Calculated properties

PBEsol run on Cs5HF4 [I4/m] finished: minimum optical phonon frequency ω_min at the Γ point (imaginary modes negative) = 49.67 cm⁻¹
PET-OMat-S (machine-learned potential) run on Ga4AlN3P2 [C2] finished: minimum optical phonon frequency ω_min at the Γ point (imaginary modes negative) = 137.9 cm⁻¹
PBEsol run on Ta2WMo6 [C2/m] finished: minimum optical phonon frequency ω_min at the Γ point (imaginary modes negative) = 140.4 cm⁻¹
PBEsol run on Sc5RhAu4 [P4/mmm] finished: minimum optical phonon frequency ω_min at the Γ point (imaginary modes negative) = 39.82 cm⁻¹
MEAM (force field) run on Mo2Pd3 [I4/mmm] (remark: doubtful: it relaxed to a cell whose proportions differ from the given one's by over 8%) finished: minimum optical phonon frequency ω_min at the Γ point (imaginary modes negative) = 81.97 cm⁻¹
PBEsol run on Pt2Ga2Al [P-3m1] finished: minimum optical phonon frequency ω_min at the Γ point (imaginary modes negative) = 93.03 cm⁻¹
MACE-MPA-0 (machine-learned potential) run on CaVAs2O8 [C2/m] finished: minimum optical phonon frequency ω_min at the Γ point (imaginary modes negative) = 39.71 cm⁻¹
rigid-ion Morse (force field) run on strontium zinc oxide [R-3m] (remark: doubtful: it relaxed to a cell whose proportions differ from the given one's by over 8%) finished: minimum optical phonon frequency ω_min at the Γ point (imaginary modes negative) = -81.82 cm⁻¹
PBEsol run on LaRhAl2 [Cmcm] finished: minimum optical phonon frequency ω_min at the Γ point (imaginary modes negative) = 80.68 cm⁻¹
PET-OMat-S+D3(BJ) (machine-learned potential) run on AgSbGa2S5 [P3m1] finished: minimum optical phonon frequency ω_min at the Γ point (imaginary modes negative) = 11.43 cm⁻¹
PET-OMat-S (machine-learned potential) run on RhNiAl2 [Fm-3m] finished: minimum optical phonon frequency ω_min at the Γ point (imaginary modes negative) = 164.3 cm⁻¹
PET-OMat-S (machine-learned potential) run on CaPd2InGa [P4/nmm] finished: minimum optical phonon frequency ω_min at the Γ point (imaginary modes negative) = 39.81 cm⁻¹
SevenNet-l3i5 (machine-learned potential) run on Mg2LaPt2 [I4/mmm] finished: minimum optical phonon frequency ω_min at the Γ point (imaginary modes negative) = 54.25 cm⁻¹
SevenNet-0+D3(BJ) (machine-learned potential) run on Li2MnTeO6 [C2] finished: minimum optical phonon frequency ω_min at the Γ point (imaginary modes negative) = 33.31 cm⁻¹
MACE-MPA-0 (machine-learned potential) run on NbCoGe [P63mc] finished: minimum optical phonon frequency ω_min at the Γ point (imaginary modes negative) = 130.0 cm⁻¹
PBEsol run on CdPbO3 [R-3] finished: minimum optical phonon frequency ω_min at the Γ point (imaginary modes negative) = 86.15 cm⁻¹
SevenNet-l3i5 (machine-learned potential) run on Ta2NbGa2 [P4/mbm] finished: minimum optical phonon frequency ω_min at the Γ point (imaginary modes negative) = 71.32 cm⁻¹
r2SCAN run on RbAu3Si [R3m] finished: minimum optical phonon frequency ω_min at the Γ point (imaginary modes negative) = 44.65 cm⁻¹
PBEsol run on Ca6Pd5Ag [Cmmm] finished: minimum optical phonon frequency ω_min at the Γ point (imaginary modes negative) = 29.33 cm⁻¹
PBEsol run on Pd5AgZn4 [P4/mmm] finished: minimum optical phonon frequency ω_min at the Γ point (imaginary modes negative) = 54.88 cm⁻¹
PBEsol run on Ca2GaGeAs [P21/m] finished: minimum optical phonon frequency ω_min at the Γ point (imaginary modes negative) = 43.07 cm⁻¹
PBEsol run on CaNbO3 [R3c] finished: minimum optical phonon frequency ω_min at the Γ point (imaginary modes negative) = 107.0 cm⁻¹
PBEsol run on Co6Pd [I4/mmm] finished: minimum optical phonon frequency ω_min at the Γ point (imaginary modes negative) = 95.86 cm⁻¹
MACE-MPA-0 (machine-learned potential) run on Pd7Cu5 [C2/m] finished: minimum optical phonon frequency ω_min at the Γ point (imaginary modes negative) = 55.70 cm⁻¹
PBEsol run on ZrRh5Al4 [P4/mmm] finished: minimum optical phonon frequency ω_min at the Γ point (imaginary modes negative) = 66.63 cm⁻¹
PET-MAD-S 1.6+D3(BJ) (machine-learned potential) run on Hf2Sn3S9Se [Cm] finished: minimum optical phonon frequency ω_min at the Γ point (imaginary modes negative) = 32.04 cm⁻¹
PET-OMat-S (machine-learned potential) run on Rh4CoNi5 [C2/m] finished: minimum optical phonon frequency ω_min at the Γ point (imaginary modes negative) = 101.9 cm⁻¹
SevenNet-0 (machine-learned potential) run on AgAuPdSn [P3m1] finished: minimum optical phonon frequency ω_min at the Γ point (imaginary modes negative) = 38.27 cm⁻¹
EAM (force field) run on TiTaMo4 [Cmmm] finished: minimum optical phonon frequency ω_min at the Γ point (imaginary modes negative) = 119.3 cm⁻¹
rVV10 run on PdP2S6 [C2] finished: minimum optical phonon frequency ω_min at the Γ point (imaginary modes negative) = 92.65 cm⁻¹
SevenNet-l3i5 (machine-learned potential) run on Mg2Rh2Al [P4/mbm] finished: minimum optical phonon frequency ω_min at the Γ point (imaginary modes negative) = 84.49 cm⁻¹
PET-OMat-S (machine-learned potential) run on Mo3MnGa2C2 [P3m1] finished: minimum optical phonon frequency ω_min at the Γ point (imaginary modes negative) = 77.27 cm⁻¹